At the PBEsol level, randomly placed Rh atoms on Cu sites in CuAl2 (space group I4/mcm) (11.9 per 100 lattice sites, or 36% of the Cu sites) shows a typical distance from Rh to the nearest Rh of 3.74 Å, a typical distance from Rh to the nearest Cu of 2.49 Å, a typical distance from Rh to the nearest Al of 2.52 Å, a typical distance from Cu to the nearest Cu of 2.39 Å, a typical distance from Cu to the nearest Al of 2.53 Å and a typical distance from Al to the nearest Al of 2.75 Å.